DFT results

According to MACE-MPA-0 (machine-learned potential), LiCu₇O₄ [C2/m, no. 12] (remark: without LO-TO splitting) has a highest zone-center phonon of 723 cm⁻¹. According to MACE-MPA-0 (machine-learned potential), HfRuV2S8 [P2/m] (remark: without LO-TO splitting) has a highest zone-center phonon of 360 cm⁻¹. According to PET-OMAD-S (machine-learned potential), a 2D sheet of molybdenum(IV) selenide (remark: without LO-TO splitting) has a highest zone-center phonon of 357 cm⁻¹. At the rigid-ion Morse (force field) level, ordered Mg₀.₆Zn₀.₄O [R3̄m, no. 166] (remark: without LO-TO splitting) shows a highest zone-center phonon of 722 cm⁻¹. At the GGA-PBE level, CdIn₄As₄O [R3m, no. 160] (remark: without LO-TO splitting) shows a highest zone-center phonon of 479 cm⁻¹. According to PET-OMAD-S (machine-learned potential), YInGa₂N₄ [Cm, no. 8] (remark: without LO-TO splitting) has a highest zone-center phonon of 613 cm⁻¹. At the PET-MAD-S 1.6 (machine-learned potential) level, RhPt [R3̄m, no. 166] (-0.8% (0001) biaxial strain) (remark: without LO-TO splitting) shows a highest zone-center phonon of 229 cm⁻¹. According to SevenNet-0 (machine-learned potential), YLuO₃ [P3m1, no. 156] (remark: without LO-TO splitting) has a highest zone-center phonon of 510 cm⁻¹.